monoclinic SnZnO2 (space group Pm) / PBE+D3(BJ) / shortest bond length from Zn to its first coordination sphere: 2.006 Å / longest Zn–X distance (X = first-shell neighbor): 2.129 Å
monoclinic ordered Mg0.25Cd0.25Zn0.5Te (space group Pm) / PBE / shortest bond length from Zn to its first coordination sphere: 2.676 Å / longest Zn–X distance (X = first-shell neighbor): 2.707 Å
monoclinic Mg2ZnO3 (space group C2/m) / PBEsol / shortest bond length from Zn to its first coordination sphere: 2.132 Å / longest Zn–X distance (X = first-shell neighbor): 2.134 Å
Cd2SnZnO4 (space group Pm) / r2SCAN+D3(BJ) / shortest bond length from Zn to its first coordination sphere: 1.926 Å / longest Zn–X distance (X = first-shell neighbor): 2.024 Å
Cd3ZnSe4 (space group Pm) / PBEsol / shortest bond length from Zn to its first coordination sphere: 2.452 Å / longest Zn–X distance (X = first-shell neighbor): 2.498 Å